CrGeO4 (space group Cmmm); PBEsol; magnetic moment 0.33 μB per atom
RbFe2Bi2 (space group I4/mmm), spins ferromagnetic; PBEsol; magnetic moment 0.89 μB per atom
Li$_6$Mn$_5$O$_{10}$ (space group P1); r2SCAN; magnetic moment 0.24 μB per atom
Li$_3$Co$_4$BiO$_8$ (space group C2/m); r2SCAN; magnetic moment 0.00 μB per atom
L12 PdFe$_3$; PBE; magnetic moment 2.16 μB per atom
TiVCl6 (space group P-31m); PBE+D3(BJ); magnetic moment 0.25 μB per atom
Fe3Ni3O8 (space group Imm2); PBEsol (remark: doubtful); magnetic moment 0.43 μB per atom
β-FeB (space group Pnma), +2% biaxial strain in the (001) plane; r2SCAN; magnetic moment 1.00 μB per atom; vs measured: unstrained FeB (Pnma): saturation moment per atom = 0.56 μB (extrapolated to 0 K)
Pb$_2$TiFeO$_6$ (space group P4/mmm); r2SCAN+rVV10; magnetic moment 0.39 μB per atom
LaBi2FeO6 (space group R3), at 20 GPa; SCAN; magnetic moment 0.50 μB per atom
MgCu2ZnO4 (space group Pm), on the lattice of MgCd2ZnO4; vdW-DF; magnetic moment 0.00 μB per atom
Ni$_2$SeO (space group P4/mmm); WC (remark: doubtful); magnetic moment 0.21 μB per atom